{"formula": "NiZrSi", "sg": "Pnma, orthorhombic", "case": "(101)-oriented surface, no spin", "xc": "DFT-r2SCAN", "work function [eV]": 3.41}
{"formula": "Ga2Zr", "sg": "P4/nmm, tetragonal", "case": "(112)-oriented surface", "xc": "DFT-r2SCAN", "work function [eV]": 3.69}